Computed values

[transition-state theory on rev-vdW-DF2//r²SCAN+rVV10] amorphous SiO2 with 4.1 OH/nm², reaction O-H* + Ru(chd)(CO)3 → O-Ru(CO)3(chd·H)* (Ru(chd)(CO)3 = tricarbonyl(1,3-cyclohexadiene)ruthenium), at a gas pressure of 10 Pa, in a 1.45 nm² simulation cell (remark: this method missed its lab check on sticking probabilities; an approximate top, which may be no true saddle; one patch of a glass that a learned potential made; the slab has a lower form): Arrhenius activation energy at 250 °C, relative to the adsorbed state = 0.66 eV, lg(k/s⁻¹) for the reaction starting from the adsorbed state, 250 °C = 7.1, lg(k_rev/s⁻¹), T = 250 °C = 10.2, log10 of the forward turnover frequency in s⁻¹ at 250 °C, neglecting the reverse reaction = -1.1
[transition-state theory on optB88-vdW//r²SCAN+rVV10] bare W(110), reaction MoCl5 → MoCl5* (between the inhibitors) at a full inhibitor layer of ethanol (bound by EtOH → C2H5O* + ½ H2; 6.7 per nm²), less one molecule per cell,, 1.48 nm² cell, gas at 10 Pa (remark: not checked against measurements; each molecule is taken to wait as the bound ion; from a constrained structure, not a true saddle; the adsorbed precursor is ionized, so this holds only at about one per cell; the inhibitors move aside, over an unknown barrier; the reference layer relaxed to a lower form; the top may be a constrained point on the way into the layer; with estimated vibrations): Arrhenius activation energy at 400 °C, relative to the adsorbed state = 0.87 eV, lg(k/s⁻¹) for the reaction starting from the adsorbed state, 400 °C = 5.7
[transition-state theory on rev-vdW-DF2//r²SCAN+rVV10] pristine Ru(0001), reaction Ru(EtCp)2 → C14H17Ru* + H* (by C-H scission; Ru(EtCp)2 = bis(ethylcyclopentadienyl)ruthenium) at a full inhibitor layer of methanethiol (bound by MeSH → CH3S* + ½ H2; 6.3 per nm²), less one molecule per cell,, at a gas pressure of 10 Pa, in a 1.57 nm² simulation cell (remark: not checked against measurements; with estimated vibrations): Arrhenius activation energy at 250 °C, relative to the adsorbed state = 1.00 eV, lg(k/s⁻¹) for the reaction starting from the adsorbed state, 250 °C = 3.2, lg(k_rev/s⁻¹), T = 250 °C = 8.4, base-10 logarithm of the reactive sticking coefficient, 250 °C = -9.6
[transition-state theory on optB88-vdW//r²SCAN+rVV10] amorphous Al2O3 with 7.2 OH/nm², reaction O-H* + MoO2Cl2 → O-MoO2Cl* + HCl at a full inhibitor layer of bis(dimethylamino)dimethylsilane (bound by SiMe2(NMe2)2 + H* → SiC4H12N* + C2H7N; 1.8 per nm²), less one molecule per cell,, at a gas pressure of 10 Pa, in a 1.11 nm² simulation cell (remark: not checked against measurements; one patch of a glass that a learned potential made; the slab has a lower form; with estimated vibrations): Arrhenius activation energy at 400 °C, relative to the adsorbed state = 0.65 eV, lg(k/s⁻¹) for the reaction starting from the adsorbed state, 400 °C = 8.3, lg(k_rev/s⁻¹), T = 400 °C = 8.5, Arrhenius desorption energy E_des of the gaseous product, T = 400 °C = 0.49 eV, common logarithm of k_des in s⁻¹ for the volatile product at 400 °C = 11.8, base-10 logarithm of the reactive sticking coefficient, 400 °C = -0.1
[transition-state theory on r²SCAN+rVV10] amorphous Si3N4 surface with 4.3 NH2 nm⁻² and 4.3 NH nm⁻², reaction N-H* + Hf(NMe2)4 → N-Hf(NMe2)3* + HNMe2 (Hf(NMe2)4 = tetrakis(dimethylamido)hafnium) at a full inhibitor layer of 1,2,4-triazole (bound by triazole + NH2* → C2H2N3* + NH3; 3.4 per nm²), less one molecule per cell,, at a gas pressure of 10 Pa, in a 1.16 nm² simulation cell (remark: not checked against measurements; its edge-sharing tetrahedra may be unusually reactive; one patch of a glass that a learned potential made; the slab has a lower form; with estimated vibrations): Arrhenius activation energy at 250 °C, relative to the adsorbed state = 1.21 eV, log10 of the first-order pre-exponential factor for reaction of the adsorbed species in s⁻¹ at 250 °C = 13.1, lg(k/s⁻¹) for the reaction starting from the adsorbed state, 250 °C = 1.5, base-10 logarithm of the reactive sticking coefficient, 250 °C = -8.9